| formula | system | method | remark | result |
|---|---|---|---|---|
| an O vacancy in amorphous In-Ga oxide (In:Ga = 1:1) | 180-atom sample no. 1 | HSE06 (relaxed in HSE06) + transition-state theory with r2SCAN prefactors | a learned potential made the glass; not checked against measurements | log₁₀ D_eff (cm² s⁻¹) at 100 °C, accounting for trapping in charge state 0, with the Fermi level at the conduction-band minimum -21.0; log₁₀ D_eff (cm² s⁻¹) at 200 °C, accounting for trapping in charge state 0, with the Fermi level at the conduction-band minimum -16.9 |
| transition state for gas-phase oxidative addition of CH₄ to CoCl₂ to give CoH(CH₃)Cl₂ | along the doublet reaction coordinate | ωB97X-D3(BJ) | - | length of the C-H bond being cleaved 2.33 Å; breaking-bond C-H MBO 0.03; r(Co–C) for the bond being formed 1.92 Å; Mayer's bond order for the nascent cobalt-carbon bond 0.95; r(Co–H) for the bond being formed 1.41 Å; Mayer's bond order for the nascent cobalt-hydrogen bond 0.88 |